* CuAl2S3I (Cm), +4.5% uniaxial strain along [100]: HSE06 calculated direct gap Eg,dir 2.758 eV, strain energy Es 10.59 meV per atom, stress along the uniaxial loading direction (positive for tension) 3.294 GPa
* Ag2InGaGeO6 (C2): DD-RSH-CAM calculated direct gap Eg,dir 3.403 eV, median optical transition energy 10.70 eV